Calculated properties

CaBa3O8 in R-3; LDA; ρ: 4.989 g cm⁻³; ⟨d<sub>NN</sub>⟩: 1.802 Å; lattice constant a: 8.242 Å; cell length c: 9.846 Å; mean Ba-site bond distance (CN = 6): 2.669 Å
L12 Cu<sub>3</sub>Zn; PBEsol; ρ: 8.980 g cm⁻³; ⟨d<sub>NN</sub>⟩: 2.558 Å; lattice constant a: 3.618 Å; mean Cu-site bond distance (CN = 12): 2.558 Å
cubic Cs<sub>2</sub>TlGaF<sub>6</sub> in No. 225; PBE; ρ: 5.315 g cm⁻³; ⟨d<sub>NN</sub>⟩: 2.306 Å; lattice constant a: 9.349 Å; mean Tl-site bond distance (CN = 6): 2.720 Å; vs observed: a = 9.182 Å (cubic elpasolite)
orthorhombic ordered Hf<sub>0.25</sub>Zr<sub>0.75</sub>O<sub>2</sub> in No. 25; PBEsol; ρ: 3.850 g cm⁻³; ⟨d<sub>NN</sub>⟩: 1.987 Å; lattice constant a: 3.996 Å; lattice parameter b: 6.476 Å; cell length c: 9.670 Å; mean Zr-site bond distance (CN = 5): 2.037 Å
cubic spinel CdIn<sub>2</sub>O<sub>4</sub>, -1% biaxial strain parallel to (110); PBE; ρ: 6.737 g cm⁻³; ⟨d<sub>NN</sub>⟩: 2.205 Å; shortest In–neighbor distance in the first coordination shell: 2.202 Å; maximum distance from In to its first-shell neighbors: 2.214 Å; perpendicular strain ε<sub>⊥</sub> along the (110) normal: 0.962 %; vs observed: unstrained CdIn2O4 (spinel, Fd-3m): density = 6.92 g/cm³ (powder)
trigonal ordered Cd<sub>0.25</sub>Hg<sub>0.25</sub>Zn<sub>0.5</sub>Se in No. 156; PBEsol; ρ: 6.220 g cm⁻³; ⟨d<sub>NN</sub>⟩: 2.512 Å; lattice constant a: 4.131 Å; cell length c: 13.72 Å; mean Se-site bond distance (CN = 4): 2.548 Å
tetragonal AuGa<sub>3</sub> in No. 139; PBEsol; ρ: 9.787 g cm⁻³; ⟨d<sub>NN</sub>⟩: 2.874 Å; lattice constant a: 4.177 Å; cell length c: 7.900 Å; minimum nearest-neighbour distance for Au: 2.874 Å
antifluorite Li<sub>2</sub>Te in No. 225; r2SCAN; ρ: 3.422 g cm⁻³; ⟨d<sub>NN</sub>⟩: 2.814 Å; lattice constant a: 6.500 Å; mean Li-site bond distance (CN = 4): 2.814 Å; vs observed: density = 3.39 g/cm³ (fluorite, X-ray), a = 6.517 Å (antifluorite)